## TiCu2 in P6/mmm, Nb substituting for Ti, 1 in 9
PET-OMAD-S (machine-learned potential) results
energy of substitution: 0.30 eV

## orthorhombic ordered W0.2Mo0.8Ge2 in Fmmm, No. 69, substitutional arsenic impurity at the germanium site (next to 5 Ge, 2 Mo and 3 W), 1/30 substitution
rev-vdW-DF2 results
remark: doubtful: it includes the strain energy of another functional's geometry
energy of substitution: 0.10 eV

## trigonal Al3Sr3Ge2SbO14 in P321, No. 150, substitutional sodium impurity at the strontium site, 1/6 substitution
hybrid DFT (HSE06) results
remark: doubtful: it includes the strain energy of another functional's geometry
energy of substitution: 6.32 eV

## Sc2TeSe in P63/mmc, I substituting for Te, 1 in 8
DFT (LDA) results
remark: doubtful: it includes the strain energy of another functional's geometry
energy of substitution: 0.58 eV

## Pb6Se5 in C2/m, Bi substituting for Pb (site 2 of 2), 1 in 18
DFT (PBEsol) results
energy of substitution: 0.55 eV

## tetragonal GaZnAu2Sr in I-4m2, No. 119, substitutional cadmium impurity at the gallium site, 1/5 substitution
DFT (r2SCAN) results
energy of substitution: 0.28 eV

## tetragonal Ir2LaB2N in I4/mmm, No. 139, substitutional sulfur impurity at the nitrogen site, 1/5 substitution
DFT (LDA) results
remark: doubtful: it includes the strain energy of another functional's geometry
energy of substitution: 1.27 eV

## hexagonal Bi5TiLa3 in P6_3/mcm, No. 193, substitutional potassium impurity at the lanthanum site, 1/12 substitution
r2SCAN+SOC results
remark: doubtful: it includes the strain energy of another functional's geometry
energy of substitution: 1.80 eV

## trigonal Al2Cu8NiRu in P3m1, No. 156, substitutional platinum impurity at the nickel site, 1/4 substitution
DFT (PBEsol) results
energy of substitution: -0.28 eV

## BaSiSe3 in C2/m, Al substituting for Si, 1 in 8
hybrid DFT (HSE06) results
remark: doubtful: it includes the strain energy of another functional's geometry
energy of substitution: 0.42 eV

## CsCl-type RuTi, substitutional niobium impurity at the ruthenium site, 1/16 substitution
DFT (PBEsol) results
energy of substitution: 1.82 eV

## rhombohedral ordered LaAs0.5Sb0.5 in R-3m, No. 166, substitutional phosphorus impurity at the arsenic site, 1/7 substitution
MACE-MPA-0 (machine-learned potential) results
energy of substitution: 0.02 eV

## trigonal Ta3BaK2O9 in P-3m1, No. 164, substitutional tungsten impurity at the tantalum site (site 2 of 2), 1/6 substitution
DFT (LDA) results
remark: doubtful: it includes the strain energy of another functional's geometry
energy of substitution: 2.61 eV

## LaPtSn2 in P21/m, Bi substituting for Sn (site 1 of 3), 1 in 16
PET-OMat-S (machine-learned potential) results
energy of substitution: 0.54 eV

## tetragonal Zn2Hg2SeTe3 in P-4m2, No. 115, substitutional indium impurity at the zinc site, 1/8 substitution
DFT (PBEsol) results
energy of substitution: 0.69 eV

## cubic NbFeBa2O6 in Fm-3m, No. 225, substitutional chlorine impurity at the oxygen site, 1/24 substitution
DFT (r2SCAN) results
remark: not the ground state; doubtful: the run may have ended in a false, metastable or unconverged electronic or spin state
energy of substitution: 2.66 eV

## L12 Ru3Nb, substitutional hafnium impurity at the niobium site, 1/8 substitution
r2SCAN+SOC results
remark: doubtful: it includes the strain energy of another functional's geometry
energy of substitution: -0.22 eV

## Ba2IrPt3Ge4 in P-4m2, Cs substituting for Ba, 1 in 8
r2SCAN+SOC results
remark: doubtful: it includes the strain energy of another functional's geometry
energy of substitution: 2.91 eV

## tetragonal AgRh5La8 in I-4, No. 82, substitutional iridium impurity at the rhodium site (site 2 of 2), 1/10 substitution
DFT (PBEsol) results
energy of substitution: -0.02 eV

## NbPd14Ag in P4/mmm, Pt substituting for Pd (site 1 of 5), 1 in 28
hybrid DFT (HSE06) results
energy of substitution: -0.08 eV

## monoclinic Zn2HgS3 in P2_1, No. 4, substitutional bismuth impurity at the mercury site, 1/4 substitution
DFT (LDA) results
remark: doubtful: it includes the strain energy of another functional's geometry
energy of substitution: 1.27 eV

## Fe2P2O7 in C2/m, Ge substituting for P, 1 in 6
vdW-DF-cx results
remark: doubtful: it includes the strain energy of another functional's geometry
energy of substitution: 1.26 eV

## tetragonal Pt2Hf2Sc in P4/mbm, No. 127, substitutional titanium impurity at the scandium site, 1/6 substitution
r2SCAN+SOC results
energy of substitution: 0.52 eV

## cubic InCu4Mg in F-43m, No. 216, substitutional zinc impurity at the indium site, 1/4 substitution
SG4 results
energy of substitution: 0.45 eV